1. interstitial hydrogen in amorphous indium gallium zinc oxide (In:Ga:Zn = 5:1:3): HSE06 (relaxed in HSE06) (remark: a learned potential made the glass; not checked against measurements) σ over sites of the lowest single-hop barrier, proton hopping to another O, charge +1 0.23 eV
2. reaction Ni(CH3N(CH3)CH2CHN(CH3)CH3)Cl2* → NiCl2* + CH3N(CH3)CH2CHN(CH3)CH3* on Ni/Si-terminated NiSi(010) (axes b < a < c): harmonic transition-state theory on RPBE//rev-vdW-DF2 (remark: may include a sideways shift of the top layer, which this method favours; further bonds break past the saddle) log10 of the forward rate constant in s⁻¹ at 200 °C 13.0, log10 of the forward rate constant in s⁻¹ at 300 °C 13.1, log10 of the forward rate constant in s⁻¹ at 400 °C 13.1, log10 of the reverse rate coefficient in s⁻¹ per surface site at 300 °C, for unit coverages of the reacting species 4.6
3. SiGe (F-43m) with Mg on 6.25% of the Si sites (1.5×10²¹ cm⁻³), ordered alloy, periodic array of neutral dopants, at the undoped r2SCAN lattice, no spin-orbit coupling: TASK on r2SCAN geometries (remark: not checked against measurements) penetration of the Fermi level into the valence band of the impurity-free host with as many holes in a uniform negative background 0.739 eV
4. hydroxylated hexagonal La2O3(0001) surface with 10.0 OH/nm², reaction O-H* + O-La(OH)2* → (O)2La(OH)* + H2O (condensation; following O-H* + LaCp3 → O-La(C5H5)2* + CpH and then O-La(C5H5)2* + H2O → O-La(C5H5)(OH)* + CpH and then O-La(C5H5)(OH)* + H2O → O-La(OH)2* + CpH; the grafted La is bonded to one O and two OH of the surface), 1.20 nm² cell: rev-vdW-DF2//r2SCAN+rVV10 (remark: not checked against measurements) energy change of reaction, final state = separated products 1.40 eV, reaction energy to the separated products at the best site found 1.17 eV, reaction energy with products still adsorbed 0.51 eV, E_des of the gaseous product 0.89 eV
5. trinickel silicide [Pm-3m, no. 221], zirconium diffusing by the vacancy mechanism, on Ni's site, paired with a vacancy of Ni, rich limits set by the pure elements or spontaneous vacancies, ignoring other compounds: RPBE on r2SCAN geometries (remark: the same calculation in r2SCAN missed its lab check; diffusion in real samples may be far faster) Ea for diffusion, equilibrium cv, Ni-rich 1.93 eV, Ea for diffusion, equilibrium cv, Si-rich 1.36 eV
6. Cu substituted for Mo at the coincidence interface of tetragonal MoSi2(110) and the Ti(0001) surface, one solute atom per 0.71 nm², matched at 4:9 surface cells, rotated by 0.1°, Ti strained by 2.8% and 2.5%: DFT-r2SCAN (remark: not checked against measurements; an idealized interface, with no sites tried inside the Ti) ΔE_seg for the lowest-energy segregation site, bulk MoSi2 substitutional reference (negative = attractive) -2.61 eV
7. Ge(100)-(2×1) slab with one OH at the same end of every dimer in a row and one H at the opposite end, Cl atom (bonded to Hf; one of 4 alike) of intact adsorbed HfCl4, coverage 0.78 per nm²: r2SCAN ΔSCF on r2SCAN+rVV10 geometries (remark: its lab check passed, but had no case like this; at best metastable, as a reacted form is lower) Cl 2p3/2 core ionization energy (relative to the vacuum level of the surface with no adsorbate, calibrated using one experimental peak) 203.03 eV
8. amorphous indium gallium zinc oxide with an atomic ratio of In:Ga:Zn = 3:1:1, O atom (bonded to 2 In and 2 Zn; 2.36 Å from the defect) at an O vacancy with one H 2.7 Å away (charge -1; as H on metal; the missing O was bonded to 4 In; the metals nearest to the vacant site are In at 1.9 Å, In at 2.3 Å, In at 2.6 Å, In at 2.7 Å and In at 2.8 Å): LAK on r2SCAN geometries (remark: such values missed their lab check; a learned potential made the glass; it may ionize in a larger cell; metals trap two of the electrons, and in HSE06 such forms are almost never as stable as charge +1; the sign means little, as η is near 1) nuclear quadrupole coupling constant C_Q of ¹⁷O -1.89 MHz